The Tc_In defect in cubic In2O3 (charge +1, spin 3/2, on the In site with 6 O at a mean 2.18 Å, about S6 symmetry, nucleus: In with 6 O at 2.12 to 2.22 Å, 3.84 Å from the atom with the most spin, mean of 6 alike) was studied in r2SCAN on HSE06 geometries, where its ¹¹⁵In nuclear quadrupole coupling constant equals -117 MHz and its atomic spin population (Voronoi partitioning) equals 0.003 electrons.